DFT results

DFT (r2SCAN) run on 4H-SiC [P63mc], V_Si-mediated Ge_Si diffusion, path: the lowest for long-range travel, charge 0 (remark: a rival form or path lies close; the pair may not be bound; the supercell may bias an open shell's anisotropy; not checked against measurements) finished: slope of the migration barrier with tensile biaxial strain in the (001) plane = -222 meV/%, slope of the migration barrier with tensile strain under uniaxial stress along [100] (minimum over orientations) = -145 meV/%, slope of the migration barrier with tensile strain under uniaxial stress along [100] (maximum over orientations) = 4 meV/%
r2SCAN ΔSCF on r2SCAN+rVV10 geometries run on O(2×2)/Ru(0001) surface with hcp-site O at 1/4 ML coverage, surface Ru atom (bonded to 9 Ru, and to O of the adsorbate; 1.2 Å below the adsorbate-free surface's top heavy atom; one of 2 alike) beside intact adsorbed Hf(OMe)4, adsorption density 0.99 nm⁻² (remark: its lab check passed, but had no case like this) finished: core-level Ru 3d5/2 binding energy (from the Fermi level, calibrated to one measured line) = 279.77 eV, core-level Ru 3d5/2 binding-energy shift (relative to the substrate's own line) = -0.23 eV, initial-state part of the Ru 3d5/2 shift (relative to the substrate's own line) = -0.17 eV, final-state (screening) part of the Ru 3d5/2 shift (relative to the substrate's own line) = -0.06 eV
LAK on r2SCAN geometries run on a-In–Ga–Zn–O with cation ratio In:Ga:Zn = 3:1:2, O vacancy (charge +1; the missing O was bonded to 3 In and 1 Ga; nearest metals In at 2.0 Å, In at 2.2 Å, In at 2.3 Å, Ga at 2.9 Å and Zn at 3.2 Å) (remark: not checked against measurements; a learned potential made the glass; this form is never the stable one in HSE06) finished: standard deviation of the whole ESR pattern from In, Ga and H hyperfine splittings = 280.9 mT, standard deviation of the whole ESR pattern from In, Ga and H hyperfine splittings (without the nucleus that adds most) = 100.9 mT, participation ratio of the spin (as a share of a cell of about 170 atoms) = 0.056
r2SCAN-D4//ωB97X-D3(BJ) run on the gas-phase dissociation GaBr3(NCMe) → GaBr2(NCMe) + Br, NCMe: acetonitrile (remark: not checked against measurements) finished: bond dissociation energy at 0 K = 3.73 eV
RPBE//rev-vdW-DF2 run on MoI(a) → Mo(a) + I(a) step on a hexagonal MoSi2(10-11) slab terminated by Si (remark: this method puts whole depositions too far uphill; the surface itself rearranges) finished: reaction energy (each species adsorbed separately) = 0.91 eV
rev-vdW-DF2 run on reaction TaCp(CO)4* → Ta(CO)4* + (Cp)* on Al-terminated Al3Ta(110) (remark: this method puts whole depositions too far uphill) finished: reaction energy (each species adsorbed separately) = -1.10 eV
DFT (PBEsol) run on junction of (110)-oriented bcc tungsten with (0001)-oriented C40-phase NbSi2, written bottom/top, 11:4 surface unit cells matched, mismatch strain up to 2.1%, each crystal twisted by 11° from the previous one (close-packed rows) (remark: the same calculation in r2SCAN missed its lab check; an idealized interface) finished: work of adhesion (between the lower W and the upper NbSi2) = 4.71 J/m²
scalar-relativistic r2SCAN run on neutral He atom interacting with a neutral Os atom in vacuum, state: lowest found, energy reference: free atoms (remark: not checked against measurements) finished: interaction energy (0.35 Å apart) = 688.0 eV, interaction energy (0.4 Å apart) = 485.5 eV, interaction energy (0.45 Å apart) = 349.0 eV, interaction energy (0.5 Å apart) = 254.7 eV
scalar-relativistic r2SCAN run on neutral Ni atom interacting with a neutral Ta atom in vacuum, lowest unrestricted SCF solution located finished: expectation value of S² (1.4 Å apart) = 3.77, expectation value of S² (1.5 Å apart) = 3.78, expectation value of S² (1.6 Å apart) = 3.78, expectation value of S² (1.8 Å apart) = 3.79, expectation value of S² (2 Å apart) = 3.80
transition-state theory on optB88-vdW//r2SCAN+rVV10 run on monoclinic ZrO2(-111), hydroxylated (4.5 bridging OH per nm²), reaction O-H* + Hf(OtBu)4 → O-Hf(OtBu)3* + tBuOH (Hf(OtBu)4 = tetrakis(tert-butoxo)hafnium), A = 1.33 nm², P = 10 Pa (remark: r2SCAN+rVV10 missed its lab check on sticking probabilities; includes a rearrangement of the surface) finished: Arrhenius activation energy of the reaction from the adsorbed state (250 °C) = 0.35 eV, log10 of the rate constant of the reaction from the adsorbed state in s⁻¹ (250 °C) = 10.2
r2SCAN+rVV10 run on wurtzite AlN with Mg on 16.7% of the cation sites and Zr on 16.7% of the cation sites, (0001) film at 0% biaxial strain, one quasi-random Al32Mg8Zr8N48 cell (remark: not checked against measurements) finished: static permittivity perpendicular to c (at fixed strain) = 9.45, static permittivity along c (at fixed strain) = 12.79
LC-ωPBE-D3(BJ)/SMD//B3LYP-D4 run on neutral aqueous hydrolysis of Si(GeH3)2(OH)–GeH3 (a cluster mimicking SiGe) at the Si–Ge bond, associative pathway in pure water, 3 extra explicit H2O (remark: this method missed its lab check; in ωB97M-V/SMD it lies below a neighboring minimum, so is no barrier from that side) finished: Gibbs energy of the first transition state relative to the separated reactants (Si-O forms and H transfer, 25 °C) = 87.6 kJ/mol, Gibbs energy of the fourth transition state relative to the separated reactants (H transfer, 25 °C) = 77.6 kJ/mol
DFT (PBEsol) run on Pt2Si [I4/mmm], random vacancies on the Si sublattice, 18% of Si sites, equivalent to 6.1 per 100 total lattice sites (remark: even the perfect host changes shape in PBEsol, so it may not keep this structure) finished: density = 15.6 g/cm³, volume change from the perfect crystal with as many sites (uncertain by 0.5 points or more) = -4.2 %
r2SCAN molecular dynamics run on clean (10-10) surface of AlN, recoil ejection of N from the surface, single recoil event of 11.28 eV, outermost N knocked outward at 0° to the surface normal, 3 N-Al bonds to the substrate, 0.93 nm² supercell at 0 K finished: greatest force pulling the N back = 6.37 eV/Å, rise of the N at the greatest force = 1.16 Å, angle of its flight from the normal (as the N comes clear) = 40 degrees, kinetic energy of its lateral motion (as the N comes clear) = 0.63 eV, kinetic energy of the slab (as the N comes clear) = 0.42 eV, largest displacement in the slab (as the N comes clear) = 0.71 Å
transition-state theory on r2SCAN+rVV10 run on bare W(110), reaction [C8H20NSi]* + Hf(NMe2)4 → NMe2* + [C8H20NSi]Hf(NMe2)3* (Hf(NMe2)4 = tetrakis(dimethylamido)hafnium) at a full inhibitor layer of butyl(dimethylamino)dimethylsilane (bound by SiMe2(nBu)(NMe2) → SiC8H20N* + ½ H2; 2.0 per nm²), 1.48 nm² cell, gas at 10 Pa (remark: not checked against measurements; from a constrained structure, not a true saddle; with estimated vibrations) finished: log10 of the prefactor of the reaction from the adsorbed state in s⁻¹ (250 °C) = 8.5, log10 of the rate constant of the reaction from the adsorbed state in s⁻¹ (250 °C) = -17.9
ωB97M-V/SMD//B3LYP-D4 run on Si–N bond cleavage in Si(NH2)3-N(SiH3)2 (a silicon nitride cluster model) by HF2⁻ with NH4⁺ in aqueous solution, reactants plus 3 explicit H2O, preformed etchant complex conc. 1 M, associative mechanism (remark: this method missed its lab check) finished: electronic energy of the third intermediate relative to the separated reactants (adduct) = -133.0 kJ/mol, electronic energy of the fourth transition state relative to the separated reactants (Si-N breaks and H transfer) = -43.4 kJ/mol, electronic energy of the product complex relative to the separated reactants = -133.0 kJ/mol
optB88-vdW//rev-vdW-DF2 run on CH3NC(CH3)(O)NCH3 adsorbed on Cu(111) (remark: the same calculation in rev-vdW-DF2 missed its lab check) finished: formation energy (against CH4(g), NH3(g), H2O(g) and H2(g)) = 5.43 eV
hybrid DFT (HSE06) run on hydrogen interstitial close to the amorphous HfO2/amorphous InGa3Zn2O8 interface, 6.0 Å inside a-HfO2 from interface 2, coordinated by 1 O (q = +1) or 2 Hf (q = -1) (remark: one site in one model; one charge is only metastable; not converged with the cell's size; this method missed its lab check; includes rebonding) finished: vertical level above valence band of amorphous InGa3Zn2O8 (charge 0 to +1) = 0.31 eV, relaxation energy after the vertical transition (charge 0 to +1) = 5.30 eV, mass-weighted displacement ΔQ between the charge states (+1/0) = 15.9 amu^½ Å
optB86b-vdW run on single-layer MoSe2 capped with one H-WSTe layer (Te-W-S, S outermost) in AbA-BaB stacking order, registry given bottom first, anions in caps, strained to a shared lattice constant a (remark: not checked against measurements; sensitive to the choice of valence shells) finished: interlayer spacing between the facing atomic planes = 3.306 Å
optB88-vdW//rev-vdW-DF2 run on CH3CH(CH3)NCCH2 adspecies on the Si termination of CoSi2(111) (remark: the same calculation in rev-vdW-DF2 missed its lab check) finished: adsorption energy (negative if bound) = -2.40 eV, formation energy (against CH4(g), NH3(g) and H2(g)) = 3.68 eV
DFT-LDA run on Hf0.5Zr0.5O2:La (6.25 cat%) in the monoclinic P21/c phase with compensating V_O on 1.56% of sites, in-plane lattice fixed to the polar phase's (111) plane at -3% biaxial strain, most stable orientation of this phase, one Hf15Zr15La2O63 special quasirandom structure (remark: not checked against measurements) finished: mean static permittivity (at fixed strain) = 20.1, static permittivity normal to the film (at fixed strain, with its long axis at about 55° to the film's normal, its twofold axis at about 55° to the film's normal and the normal within its acute angle) = 21.1, mean optical permittivity = 5.22, lowest principal static permittivity (at fixed strain) = 16.1, middle principal static permittivity (at fixed strain) = 20.3, highest principal static permittivity (at fixed strain) = 23.7
HSE06 on r2SCAN geometries run on amorphous In-Ga-Zn oxide (In:Ga:Zn = 3:2:1), Ga atom (bonded to 5 O at 1.81 to 2.01 Å), defect-free, quenched sample 1 (remark: such values missed their lab check; a learned potential made the glass; the sign means little, as η is near 1) finished: quadrupole coupling C_Q of ⁷¹Ga = 23.8 MHz
HSE06-D3(BJ)//r2SCAN+rVV10 run on otherwise clean Si(001)-2×1 with its in-plane lattice constant strained by −1.5%, reaction SiH2* → SiH* + H* (decomposition of an adsorbed fragment; the group's H moves to a surface Si atom that is bonded to its site) bridging neighbouring atoms of two dimers in one row (Si and Si), lateral cell area of 2.29 nm² (remark: not checked against measurements) finished: reaction energy (to the product, at the best site found) = -0.35 eV
HSE06 on r2SCAN geometries run on amorphous indium-zinc oxide (1:3 In:Zn), Zn atom (bonded to 4 O at 1.94 to 1.99 Å), quenched structure 3, no defects (remark: such values missed their lab check; a learned potential made the glass; the sign means little, as η is near 1) finished: quadrupole coupling C_Q of ⁶⁷Zn = 14.4 MHz